Calculated properties

Calculations on La on Ge's site in Ge4SeS3 in P-1 (an ordered alloy, on the 2i site with 3 S neighbours at a mean 2.44 Å) with r2SCAN+rVV10 yield a Bader charge on La for defect charge state q = +1 of 1.86 e.